Simulation summary

Calculations on La2Nd2O4Se3 (Amm2) with r²SCAN yield a distance to the next valence band of 0.01 eV.
With r2SCAN+rVV10, we obtain for the potassium thallium neodymium iodide KTl₂NdI₆ (R3, #146) a distance to the next valence band of 0.18 eV.
Calculations on the strontium calcium hafnium oxide SrCaHf₂O₆ (Pmc2₁, #26) with r²SCAN yield a distance to the next valence band of 0.00 eV.
Calculations on the cesium rubidium potassium bromide Cs₂RbK₃Br₆ (C2/m, #12) with r2SCAN+rVV10 yield a distance to the next valence band of 0.00 eV.